Simulation summary

Compound & Space group & Theory & per-axis RMS thermal displacement of Ga atoms at 298 K from HSE06 [angstrom] & Gallium phonon band centre (HSE06 hybrid functional) [1/cm] \\
\hline
CrGaO$_{3}$ & C2/c & harmonic phonons in HSE06 (as a correction to r²SCAN's, with PBEsol+U's Born charges) & 0.061 & 256 \\